First-principles data

- gaseous NEt, name: ethylnitrene: binary-encounter-Bethe (BEB) theory on G0W0 levels//ωB97X-D3(BJ) (remark: not checked against measurements) electron impact energy at maximum σ_ion 78 eV